First-principles data

Calculations on Er5Tl3 [P63/mcm] with r2SCAN yield a plasma frequency of 1.81 eV, a rms Fermi velocity of 1.90 ×10⁵ m/s, a resistivity times mean free path of 32.9 ×10⁻¹⁶ Ω m², a lowest plasma frequency of 1.75 eV, a highest plasma frequency of 1.94 eV and a resistivity times mean free path along best axis of 29.6 ×10⁻¹⁶ Ω m².
Calculations on O₁₂Sr₄Ti₃Zr [#123] with r2SCAN yield a density of 5.14 g/cm³.
With r2SCAN, we obtain for Al₆AuBa₂Pd [#166] a states at Fermi level with spin-orbit coupling of 0.24 per eV per atom.
With r2SCAN, we obtain for Au₃CuIn₃Pd₂ [#189] an absorption of a small sphere in water (400 to 700 nm) of 23 μm²/μm³ and an absorption of a small sphere in water (700 to 1350 nm) of 2.2 μm²/μm³.